DFT results

tetragonal In2MoO6(001) surface [No. 136], 4.8 Å film by PET-MAD-S 1.6 (machine-learned potential) -> specific surface energy 1.62 J/m2
orthorhombic Cd2HgSSe2(100) surface [No. 44], 4.3 Å film by DFT-r2SCAN (remark: doubtful: it includes the strain energy of another functional's geometry) -> specific surface energy 0.27 J/m2
rhombohedral Sn2SeTe(11-20) surface [No. 166], 8.6 Å film by DFT-PBE -> calculated energy band gap 0.56 eV
monoclinic Pt2GeSi(001) surface [No. 14], 3.7 Å film by PET-OMAD-S (machine-learned potential) -> specific surface energy 1.15 J/m2
GeBiSbTe4 [R3m], sheet, 2 layers by optB88-vdW -> calculated energy band gap 0.00 eV; vs observed: bulk GeBiSbTe4 (trigonal, R-3m): band gap 0.2 eV
orthorhombic TiTaSi4 [No. 38], neutral Si vacancy (site 4 of 4), 30-atom cell by DFT-PBE -> mean density of states in a window of roughly ±0.4 eV centred on E_F 0.307 states/eV per atom
rhombohedral CdZnSe2(11-20) surface [No. 160], 4.2 Å film by rSCAN -> VBM depth below vacuum 6.14 eV
SrAg2, (110)-oriented film, about 8 Å thick by DFT-PBEsol -> workfunction 3.29 eV
orthorhombic TiCoCuAl(110) surface [No. 25], 8.7 Å film by DFT (LDA) (remark: doubtful: it includes the strain energy of another functional's geometry) -> specific surface energy 1.84 J/m2
trigonal Hf2TiC3 [No. 164], neutral antisite Ti on the Hf sublattice, 24-atom cell, from the pure elements by PET-MAD-S 1.6 (machine-learned potential) -> energy of formation 0.29 eV
LaScTe, (100)-oriented film, about 9 Å thick (on the ordered crystal's own axes) by DFT-PBE -> workfunction 3.08 eV
orthorhombic CoNi2Cu(110) surface [No. 25], 6.0 Å film by DFT-PBEsol -> mean NN distance 2.414 Å, height difference between the highest and lowest nuclei in the film 4.150 Å, min. internuclear distance 2.392 Å